Computed values

Formula & Space group & Theory & Remark & SHG coefficient d22 [pm/V] \\
\hline
hexagonal WS2 & P-6m2 & r2SCAN & signs depend on the cell's orientation & 6.24 \\